First-principles data

r2SCAN+rVV10 run on MnV4O8(AsO4)3 (P-4) finished: density = 4.16 g/cm³, energy above competing phases = 53 meV/atom, cohesive energy = 5.10 eV/atom
r²SCAN run on Al4GeO8 (F-43m) finished: bulk modulus = 167 GPa